According to HSE06 hybrid DFT, matlockite-type bismuth oxyiodide has a theoretical electronic band gap of 2.33 eV. Experiment gives BiOI (P4/nmm) a band gap of 1.89 eV (matlockite (PbFCl type), single crystal, indirect). At the HSE06 hybrid DFT level, rhombohedral RbNa6SbO6 [No. 166] shows a theoretical electronic band gap of 3.49 eV. According to HSE06 hybrid DFT, rhombohedral Tl3Tm3US8 [No. 166] (remark: 4f levels left out) has a theoretical electronic band gap of 2.08 eV. According to HSE06 hybrid DFT, cubic MnRuRhSn [No. 216] has a theoretical electronic band gap of 0.00 eV. At the HSE06 hybrid DFT level, monoclinic FeAuSb4 [No. 14] shows a theoretical electronic band gap of 0.00 eV. At the r2SCAN meta-GGA level, orthorhombic PtCuSi [No. 62] shows a theoretical electronic band gap of 0.00 eV. According to HSE06 hybrid DFT, monoclinic K2Ca2USe6 [No. 12] has a theoretical electronic band gap of 2.08 eV. According to HSE06 hybrid DFT, trigonal FeScIrO6 [No. 163] has a theoretical electronic band gap of 1.17 eV. At the HSE06 hybrid DFT level, Bi25O38 [P1] shows a theoretical electronic band gap of 1.59 eV. At the r²SCAN+rVV10 level, hexagonal Cs2Rb4BiSb [No. 187] shows a theoretical electronic band gap of 0.17 eV. According to HSE06 hybrid DFT, BiFeIO6 [P-31c] has a theoretical electronic band gap of 1.21 eV. According to HSE06 hybrid DFT, cubic trisodium oxybromide (Na3OBr) [No. 221] has a theoretical electronic band gap of 3.38 eV. At the GW (G0W0@r²SCAN) level, tetragonal MgHgTe2 [No. 122] shows a theoretical electronic band gap of 1.92 eV. At the HSE06 hybrid DFT level, orthorhombic LaAu2As2 [No. 63] shows a theoretical electronic band gap of 0.00 eV. At the HSE06 hybrid DFT level, orthorhombic K3WN3 [No. 63] shows a theoretical electronic band gap of 2.49 eV. According to r2SCAN meta-GGA, monoclinic strontium selenite (SrSeO3) [No. 11] has a theoretical electronic band gap of 4.23 eV.